Simulation summary

Calculations on SrSiCl6 (Fm-3m) with DFT-LDA (remark: doubtful) yield a direction-averaged hole mass mh (harmonic mean) of 1.899 m_e.
Calculations on C4H8N3O4As (P1) with rVV10 (remark: doubtful) yield a me* of 4.70 m_e.
With DFT (PBEsol), we obtain for RbCrS2O8 (P-3) (constrained to the KCrS2O8 lattice) (remark: doubtful) a me* of 6.92 m_e.
Calculations on LiSc2NbO6 (R3) with HSE06 hybrid DFT yield a cell parameter a of 5.278 angstrom, a c of 14.43 angstrom, a ρ of 4.090 g/cm³ and a ⟨dNN⟩ of 1.978 angstrom.
With PET-OMat-S (machine-learned potential), we obtain for RhC6N6H3 (P-31m) a C44 of 66.17 GPa, a polycrystalline Poisson's ratio ν (Hill average) of 0.308, a polycrystalline longitudinal elastic wave velocity vl of 6.381 km/s, a S-wave velocity of the polycrystalline material of 3.361 km/s and a Debye temperature from elastic constants of 464.7 K.
Calculations on AgCuBi2O2Se2 (P-4m2) with r2SCAN meta-GGA yield a me* of 0.19 m_e.
With DFT (PBEsol), we obtain for KMgBiI6 (P312) (+1.5% biaxial strain parallel to (0001), zero out-of-plane strain) (remark: doubtful) a direction-averaged hole mass mh (harmonic mean) of 2.364 m_e.
Calculations on digallium pentatelluride (I4/m) (+2% axial strain in the [100] direction) with MS-PBEl (remark: doubtful) yield a me* of 0.20 m_e.